r2SCAN+U gives CdVO3 (space group Pnma, #62) (absolute temperature 300 K) a lattice thermal conductivity along the a axis of 2.8 W/m·K, a κ_lat (b axis) of 5.3 W/m·K and a lattice thermal conductivity along the c axis of 2.5 W/m·K.
r2SCAN+U predicts that LiCaVF6 (space group P312, #149) (absolute temperature 300 K) has a lattice thermal conductivity along the a axis of 3.2 W/m·K, a κ_lat (b axis) of 3.2 W/m·K and a lattice thermal conductivity along the c axis of 3.6 W/m·K.